First-principles data

Formula & Symmetry & System & Theory & Result \\
\hline
Mo2 Na1 O12 P3 & R-3c, no. 167 & - & r2SCAN+rVV10 & density 3.49 g/cm³; energy above competing phases 2 meV/atom; cohesive energy 5.52 eV/atom \\
Li2 O4 Si1 Sr1 & Ama2, no. 40 & - & HSE06 hybrid DFT & theoretical band gap 6.27 eV \\
CuV2O6 & C2/c & (111) surface & r2SCAN meta-GGA & surface energy 0.73 J/m² \\
Ba1 K1 Nb1 O6 Zr1 & F-43m, no. 216 & - & r2SCAN meta-GGA & density 5.47 g/cm³; energy above competing phases -10 meV/atom; cohesive energy 6.40 eV/atom \\
Al1 Ni1 O7 Sm3 & P6_3, no. 173 & - & r2SCAN meta-GGA & energy of formation -3.22 eV per atom \\
N18 Nb35 Re1 & Cm, no. 8 & - & r2SCAN meta-GGA & shear modulus 133 GPa; Young's modulus 343 GPa \\
Pd3 Zr1 & P6_3/mmc, no. 194 & point defect Va_Pd^× & r2SCAN meta-GGA & change of the net moment by a vacancy 0.00 μB \\
Al2 Bi1 C3 Hf2 & R-3m, no. 166 & - & r2SCAN meta-GGA & net moment 0.00 μB per atom \\
Al3 Cu1 Ge6 Li2 N12 & Pc, no. 7 & - & r2SCAN meta-GGA & shear modulus 105 GPa; Young's modulus 263 GPa \\
O24 Pt1 Sn8 Sr7 & P1, no. 1 & - & r2SCANh & theoretical band gap 2.54 eV \\
Ba1 C12 S6 Ti15 & P-31m, no. 162 & - & r2SCAN meta-GGA & theoretical band gap 0.00 eV \\
ZrAg3 & I4/mmm & - & r2SCAN meta-GGA & density 9.38 g/cm³; energy above competing phases 78 meV/atom; cohesive energy 3.56 eV/atom; states at Fermi level 0.63 per eV per atom \\
In1 Mg2 Pt1 (10-13) surface & P6_3/mmc, no. 194 & - & r2SCAN meta-GGA & work function 3.93 eV \\
Ag3 Na1 O4 & Pm-3n, no. 223 & - & r2SCAN meta-GGA & energy of formation -0.53 eV per atom \\
Cd8 Hf6 Mn7 & P-1, no. 2 & - & r2SCAN meta-GGA & largest atomic moment 3.33 μB; magnetisation 0.28 T; size of the spin polarisation at Fermi level 4 % \\
B3 Be1 Na1 O6 & C222_1, no. 20 & temperature: 900, phases: crystal & r2SCAN meta-GGA & volume of the crystal at 900 K, by ab initio dynamics 10.78 Å³ per atom \\
Fe1 Pt2 W1 & P4/mmm, no. 123 & point defect Va_Fe^×, iron chemical potential at its upper limit & r2SCAN meta-GGA & defect formation energy 1.65 eV \\
Cs1 Cu1 Mo1 S4 (100) surface & I-4, no. 82 & - & r2SCAN meta-GGA & ionization potential 5.63 eV \\
Ag6 Cl12 Rb1 & R-3, no. 148 & - & r2SCAN+rVV10 & density 4.19 g/cm³; energy above competing phases 19 meV/atom; cohesive energy 2.66 eV/atom; states at Fermi level 0.53 per eV per atom \\
Al2 Ge1 Ti1 & I-4m2, no. 119 & - & r2SCAN meta-GGA & elongation of the equilibrium shape 1.09; flatness of the equilibrium shape 1; mean surface energy of the equilibrium shape 1.27 J/m²; formation energy of a 5 nm particle -0.207 eV per atom; sphericity of the equilibrium shape 0.92 \\
Al4 Be3 N6 & P6_3/mmc, no. 194 & point defect F_N & the study of a defect (r2SCAN, against HSE06's band edges) & defect's formation energy in mid-gap, under the growth that favours it -0.83 eV \\
B1 C1 Hf1 Ta1 & Cmcm, no. 63 & - & r2SCAN meta-GGA & theoretical band gap 0.00 eV \\
Ca4 Cu3 Ga1 (10-1) surface & Pm, no. 6 & different surface termination & r2SCAN meta-GGA & surface energy 0.71 J/m² \\
NbPdTe4 & P4/mcc & - & r2SCAN+rVV10 & energy of formation -0.36 eV per atom \\
Au2 Ta1 & I4/mmm, no. 139 & - & r2SCAN meta-GGA & resistivity at 300 K of a square wire 8 nm wide in r2SCAN 15.3 μΩ cm \\
Pb2 Ra1 Se2 Te1 & P-3m1, no. 164 & - & r2SCAN meta-GGA & theoretical band gap 1.58 eV \\
Na4 Se4 Sn1 (102) surface & P-42_1c, no. 114 & - & r2SCAN+rVV10 & surface energy 0.42 J/m² \\
In1 Sc4 Zr4 & I4/mmm, no. 139 & face: (0 0 1) & r2SCAN, with faces that a learned potential relaxed and DFT didn't & formation energy of a 5 nm particle, from slabs that a learned potential relaxed and DFT didn't 0.226 eV per atom \\
Ba2 Cu1 In1 S4 & I-4, no. 82 & - & HSE06 hybrid DFT & theoretical band gap 2.15 eV \\
Cs1 Pt8 Si8 & C2/m, no. 12 & - & r2SCAN meta-GGA & energy of formation -0.64 eV per atom \\
Be11 Cs1 Hf12 Te12 V1 & Cm, no. 8 & - & r2SCAN+rVV10 & bulk modulus 28 GPa \\
Co3 Mn2 Si8 & P4/mmm, no. 123 & - & r2SCAN meta-GGA & energy of formation -0.31 eV per atom \\